DFT results

Q: What does r2SCAN give for ErNiRu [Imma]?
A: The K_0 is 160 GPa.

Q: What does r2SCAN give for F6 Rh1 Zn1 [R-3, #148]?
A: The K_0 is 39 GPa.

Q: What does r2SCAN give for Mn1 Si2 Th1 [Cmcm, #63]?
A: The K_0 is 102 GPa.

Task: estimate the r2SCAN result for Mg5Te4Se [I4/mmm].
Answer: K_0 51 GPa

Q: What does r2SCAN give for ZrCo6Ge6 [P6/mmm]?
A: The K_0 is 189 GPa.

Q: What does r2SCAN give for Al2 C1 Ta3 [P4132, #213]?
A: The K_0 is 219 GPa.

Task: estimate the r2SCAN result for orthorhombic perovskite NaSbO3.
Answer: K_0 150 GPa

Task: estimate the r2SCAN result for LaRhHg [P-62m].
Answer: K_0 92 GPa

Q: What does r2SCAN give for Al1 C2 Hf1 Ta2 [P63/mmc, #194]?
A: The K_0 is 216 GPa.

Q: What does r2SCAN+rVV10 give for Se3 Ti1 [P21/m, #11]?
A: The K_0 is 39 GPa.

Q: What does r2SCAN give for Ba1 C2 In2 [P-3m1, #164]?
A: The K_0 is 87 GPa.

Task: estimate the r2SCAN+rVV10 result for Al1 Cd1 Ga1 Se4 [I-4, #82].
Answer: K_0 41 GPa

Task: estimate the r2SCAN+rVV10 result for rock-salt ScBi [Fm-3m].
Answer: K_0 66 GPa

Experiment gives KBr (Pm-3m) a bulk modulus of 17 GPa (CsCl structure, high-pressure phase, equation-of-state fit extrapolated to zero pressure, high-pressure X-ray diffraction).
Q: What does r2SCAN give for KBr [Pm-3m]?
A: The K_0 is 19 GPa.

Task: estimate the r2SCAN result for O24 Ti15 V1 [P1, #1].
Answer: K_0 230 GPa

Task: estimate the r2SCAN result for Ba2 Cu2 O3 [C2/m, #12].
Answer: K_0 52 GPa